First-principles data

## ScLuCs$_{2}$Te$_{4}$ (space group No. 166), superlattice with a 2 + 2 repeat
DFT-HSE06 results
electron band mass: 0.63 m_0

## Cd3Zn3Se2Te4 (space group Pm)
Stillinger-Weber (force field) results
V/N: 29 Å³ per atom

## Mg2ScN (space group R-3m)
RPA@r²SCAN results
enthalpy of formation: -0.4 eV per atom

## IrFeRh$_{6}$ (space group No. 187), superlattice with a 1 + 1 repeat
LDA (VWN) results
near-Fermi-level density of states (DOS, window half-width ≈ 0.4 eV): 1.282 states/eV per atom
spin polarization ratio near the Fermi energy: 11.55 %
maximum site-projected spin moment: 2.921 μB

## A15 trimolybdenum silicide
DFT-r2SCAN results
near-Fermi-level density of states (DOS, window half-width ≈ 0.4 eV): 0.462 states/eV per atom

## cubic perovskite lead metastannate
SevenNet-l3i5 (machine-learned potential) results
enthalpy of formation: -1.3 eV per atom

## TaVNi6 (space group Pmm2), 1 + 1 superlattice
PET-OMat-S (machine-learned potential) results
V/N: 12 Å³ per atom

## CrTiLiNaSe$_{4}$ (space group No. 10), superlattice with a 1 + 1 repeat
DFT-PBEsol results
net spin moment: 0.5 μB/atom

## BSe, sheet, two layers, parallel, Se over B
rVV10 results
calculated band gap: 2.3 eV

## AlCo$_{2}$ZrY (space group No. 44)
DFT-HSE06 results
calculated band gap: 0.0 eV

## AgPtRh (space group No. 10), superlattice with a 1 + 1 repeat
MACE-MPA-0 (machine-learned potential) results
V/N: 16 Å³ per atom

## Cu$_{4}$Ge$_{2}$Se$_{3}$S$_{3}$ (space group No. 25), superlattice with a 1 + 1 repeat
DFT-r2SCAN results
enthalpy of formation: -0.4 eV per atom